Calculated properties

Calculations on a surface Rh atom (bonded to 9 Rh, and to Sn of the adsorbate; level with the adsorbate-free surface's top heavy atom; one of 2 alike) beside intact adsorbed Sn(NMe2)4 on adsorbate-free Rh(111) (coverage 1.01 × 10¹⁴ cm⁻²) with r²SCAN on r²SCAN+rVV10 geometries (remark: partly dissociated, with a bond stretched by over 18%; at best metastable, as a reacted form is lower) yield a Bader effective charge of rhodium in the ground state of -0.17 e and a final-state Bader charge of Rh, including the core-hole charge of -0.26 e.